DFT results

1. non-crystalline HfO2 with 6.7 surface OH groups per square nanometer, reaction O-H* + HfCpCl3 → O-HfCl3* + CpH (HfCpCl3 = trichloro(cyclopentadienyl)hafnium) at a full inhibitor layer of aniline (bound by aniline + OH* → C6H6N* + H2O; 4.2 per nm²), 1.19 nm² supercell, gas pressure 10 Pa: transition-state theory on HSE06-D3(BJ)//r²SCAN+rVV10 (remark: not checked against measurements; a surface atom is drawn up, over an unknown barrier; from a constrained structure, not a true saddle; one patch of a glass that a learned potential made; the inhibitors move aside, over an unknown barrier; with estimated vibrations) log10 of the rate constant of the reaction from the adsorbed state in s⁻¹ (250 °C) -24.6